Simulation summary

La2NiS [Cmcm], (001) surface, 4.1 Å film by HISS (remark: doubtful: it includes the strain energy of another functional's geometry) => surface energy 1.00 J/m^2
Sr2Au2Al [Fdd2, no. 43], (1 0 0) face, film 10.8 angstroms in thickness by HSE => density of states within about 0.2 eV of the Fermi energy 0.383 states/eV per atom